At the DFT (r2SCAN) level, ThMgZn4 [P6/mmm] shows a Vzz(Th) of -3.41 ×10²¹ V/m², a ηQ(Th) of 0.00, a magnitude of the Th quadrupole coupling constant of 256 MHz, a highest Th NQR frequency of 76.9 MHz, a Vzz(Mg) of -0.86 ×10²¹ V/m² and a ηQ(Mg) of 0.00.
According to DFT (r2SCAN), Y7Fe2Te2 [Imm2] has a Vzz(Fe) of 3.31 ×10²¹ V/m² and a ηQ(Fe) of 0.29.
According to r2SCAN+rVV10, SrPa2S6 [P-31m] has a Vzz(Sr) of 1.21 ×10²¹ V/m², a ηQ(Sr) of 0.00, a magnitude of the Sr quadrupole coupling constant of 8.96 MHz, a highest Sr NQR frequency of 1.49 MHz, a Vzz(Pa) of 10.5 ×10²¹ V/m² and a ηQ(Pa) of 0.00.
According to DFT (r2SCAN), tetragonal YOF has a Vzz(F) of -0.46 ×10²¹ V/m² and a ηQ(F) of 0.00.
According to DFT (r2SCAN), AgInGaSn [Pmm2] has a Vzz(Ag) of -1.99 ×10²¹ V/m², a ηQ(Ag) of 0.72, a Vzz(In) of -3.33 ×10²¹ V/m², a ηQ(In) of 0.55, a magnitude of the In quadrupole coupling constant of 62.1 MHz and a highest In NQR frequency of 10.1 MHz.
At the DFT (r2SCAN) level, Ta3Nb4Sn [P4/mmm] shows a Vzz(Nb) of 3.85 ×10²¹ V/m², a ηQ(Nb) of 0.27, a magnitude of the Nb quadrupole coupling constant of 29.8 MHz, a highest Nb NQR frequency of 4.94 MHz, a Vzz(Sn) of 1.98 ×10²¹ V/m² and a ηQ(Sn) of 0.00.
According to r2SCAN+U, Ni2V3W(PO4)6 [P1] has a Vzz(W) of -35.0 ×10²¹ V/m² and a ηQ(W) of 0.02.
At the DFT (r2SCAN) level, La2ScMg [P4/mmm] shows a Vzz(La) of -7.53 ×10²¹ V/m², a ηQ(La) of 0.41, a magnitude of the La quadrupole coupling constant of 37.5 MHz, a highest La NQR frequency of 7.90 MHz, a Vzz(Sc) of -1.83 ×10²¹ V/m² and a ηQ(Sc) of 0.00.
According to DFT (r2SCAN), Mg3NiAl3Si2 [P-62m] has a Vzz(Mg) of -0.59 ×10²¹ V/m², a ηQ(Mg) of 0.12, a magnitude of the Mg quadrupole coupling constant of 2.86 MHz, a highest Mg NQR frequency of 0.854 MHz, a Vzz(Ni) of 3.88 ×10²¹ V/m² and a ηQ(Ni) of 0.00.
At the DFT (r2SCAN) level, CrMn2GaC [P4/mmm] shows a Vzz(C) of -1.20 ×10²¹ V/m² and a ηQ(C) of 0.66.
At the DFT (r2SCAN) level, CuNiSe4 [P2_1/c] shows a Vzz(Cu) of -0.68 ×10²¹ V/m², a ηQ(Cu) of 0.95, a magnitude of the Cu quadrupole coupling constant of 3.64 MHz, a highest Cu NQR frequency of 2.08 MHz, a Vzz(Ni) of -0.86 ×10²¹ V/m² and a ηQ(Ni) of 0.50.
At the DFT (r2SCAN) level, Li2Ag2MgCl6 [C2/m] shows a Vzz(Li) of 0.031 ×10²¹ V/m², a ηQ(Li) of 0.35, a magnitude of the Li quadrupole coupling constant of 0.030 MHz, a highest Li NQR frequency of 0.015 MHz, a Vzz(Ag) of -3.19 ×10²¹ V/m² and a ηQ(Ag) of 0.48.
At the DFT (r2SCAN) level, Sr3Cu2Ga9 [Immm] shows a Vzz(Cu) of -1.12 ×10²¹ V/m², a ηQ(Cu) of 0.36, a magnitude of the Cu quadrupole coupling constant of 5.97 MHz and a highest Cu NQR frequency of 3.05 MHz.
According to DFT (r2SCAN), Y2RuSn [P4/mmm] has a Vzz(Y) of -0.57 ×10²¹ V/m², a ηQ(Y) of 0.00, a Vzz(Ru) of 9.52 ×10²¹ V/m², a ηQ(Ru) of 0.00, a magnitude of the Ru quadrupole coupling constant of 106 MHz and a highest Ru NQR frequency of 31.8 MHz.
According to DFT (r2SCAN), PdAuSn4 [P2_1/c] has a Vzz(Pd) of 4.37 ×10²¹ V/m², a ηQ(Pd) of 0.64, a magnitude of the Pd quadrupole coupling constant of 69.8 MHz and a highest Pd NQR frequency of 19.6 MHz.
At the DFT (r2SCAN) level, BaUTiO6 [P2_1/c] shows a Vzz(Ti) of 2.01 ×10²¹ V/m², a ηQ(Ti) of 0.62, a magnitude of the Ti quadrupole coupling constant of 12.0 MHz and a highest Ti NQR frequency of 2.46 MHz.
At the r2SCAN+rVV10 level, YAgTe2 [P3m1] shows a Vzz(Ag) of -3.23 ×10²¹ V/m², a ηQ(Ag) of 0.00, a Vzz(Y) of 0.86 ×10²¹ V/m² and a ηQ(Y) of 0.00.
According to DFT (r2SCAN), Ta4NbRh [Cmmm] has a Vzz(Nb) of -9.65 ×10²¹ V/m², a ηQ(Nb) of 0.04, a magnitude of the Nb quadrupole coupling constant of 74.7 MHz, a highest Nb NQR frequency of 12.4 MHz, a Vzz(Rh) of 6.13 ×10²¹ V/m² and a ηQ(Rh) of 0.58.
According to r2SCAN+U, CsCdPuCl6 [Imma] has a Vzz(Cs) of -3.69 ×10²¹ V/m², a ηQ(Cs) of 0.69, a magnitude of the Cs quadrupole coupling constant of 0.306 MHz, a highest Cs NQR frequency of 0.062 MHz, a Vzz(Cd) of -7.27 ×10²¹ V/m² and a ηQ(Cd) of 0.06.
At the DFT (r2SCAN) level, SrRhF5 [C2/c] shows a Vzz(Sr) of -2.94 ×10²¹ V/m², a ηQ(Sr) of 0.31, a magnitude of the Sr quadrupole coupling constant of 21.7 MHz, a highest Sr NQR frequency of 3.59 MHz, a Vzz(Rh) of -11.4 ×10²¹ V/m² and a ηQ(Rh) of 0.93.
At the DFT (r2SCAN) level, Hf2Co2Ag [P4/mbm] shows a Vzz(Hf) of 19.4 ×10²¹ V/m², a ηQ(Hf) of 0.34, a magnitude of the Hf quadrupole coupling constant of 1579 MHz, a highest Hf NQR frequency of 334 MHz, a Vzz(Co) of -3.00 ×10²¹ V/m² and a ηQ(Co) of 0.45.
At the DFT (r2SCAN) level, Sc8CO3S3 [R-3m] shows a Vzz(S) of 2.51 ×10²¹ V/m², a ηQ(S) of 0.97, a magnitude of the S quadrupole coupling constant of 4.22 MHz and a highest S NQR frequency of 2.42 MHz.
According to DFT (r2SCAN), Mg2Ti [P-3m1] has a Vzz(Ti) of 3.59 ×10²¹ V/m², a ηQ(Ti) of 0.00, a magnitude of the Ti quadrupole coupling constant of 21.4 MHz and a highest Ti NQR frequency of 4.59 MHz.
According to DFT (r2SCAN), Ba2RhPt3As4 [P-4m2] has a Vzz(Ba) of -1.39 ×10²¹ V/m², a ηQ(Ba) of 0.64, a magnitude of the Ba quadrupole coupling constant of 7.92 MHz, a highest Ba NQR frequency of 4.22 MHz, a Vzz(Rh) of 2.64 ×10²¹ V/m² and a ηQ(Rh) of 0.00.